Computed values

diamond (C), Co_C, charge 0, spin 1/2, about C2v symmetry, nucleus: C with 4 C at 1.52 to 1.55 Å, 3.91 Å from the atom with the most spin, mean of 2 alike by DD-PBE0 on HSE06 geometries => isotropic ¹³C hyperfine coupling constant 23.9 MHz, dipolar ¹³C hyperfine coupling constant T (A∥ = a_iso + 2T) 2.89 MHz, Voronoi atomic spin population ρ 0.022 electrons
4H-SiC [P63mc], Be on Si's site next to Sc on Si's site, 4H polytype, charge 0, spin 1/2, on the quasi-cubic site of Si and the quasi-cubic site of Si, about C1 symmetry, nucleus: C with 4 Si at 1.87 to 1.89 Å, 3.62 Å from the atom with the most spin by DFT-HSE06 => isotropic ¹³C hyperfine coupling constant 10.0 MHz, dipolar ¹³C hyperfine coupling constant T (A∥ = a_iso + 2T) 2.93 MHz, Voronoi atomic spin population ρ 0.027 electrons, site-projected net spin of s character (PAW sphere) 0.002 electrons, site-projected net spin of p character (PAW sphere) 0.015 electrons